Simulation summary

MACE-MPA-0 (machine-learned potential) predicts that antiperovskite Fe3PdN has a volume of 11.3 Å³ per atom.
GGA-PBEsol predicts that PbZn4Se5 (I4/mmm) has a volume of 20.6 Å³ per atom.
SevenNet-l3i5+D3(BJ) (machine-learned potential) gives InAl3O6 (Cm) a volume of 10.7 Å³ per atom.
MACE-MPA-0 (machine-learned potential) predicts that HfSnO4 (P-4m2) has a volume of 11.5 Å³ per atom.